DFT results

Compound & Case & Method & Remark & Effective coordination number (ECoN) of cation layer 1, counted from the surface (average of the two surfaces) \\
\hline
a free-standing (101) film of 2 cation layers cut from tetragonal (P42/nmc) HfO2 & indexed on a 3.6 × 3.6 × 5.2 Å cell, in-plane lattice relaxed, with areas as cut, bare & r2SCAN+rVV10 & not checked against measurements; the film left that phase as it relaxed, and what it became depends on the search & 6.9 \\